DFT results

PBEsol predicts that triclinic Sn2HfGe3Se12 (P1) has an effective mass of electrons of 1.09 mₑ.

PBEsol+D3 predicts that rhombohedral Rb2KAg3Sb2 (R-3m) (+2% biaxial strain in the (10-10) plane, other dimensions held) has a calculated smallest valence-to-conduction band gap at the same k-point of 1.394 eV.

r2SCAN predicts that rhombohedral MgTi3Ru4 (R-3m) (+2% biaxial strain in the (0001) plane, other dimensions held) has a calculated VBM–CBM gap of 0.00 eV.

r2SCAN gives rhombohedral CsGeF3 (R3c) a calculated smallest valence-to-conduction band gap at the same k-point of 4.733 eV.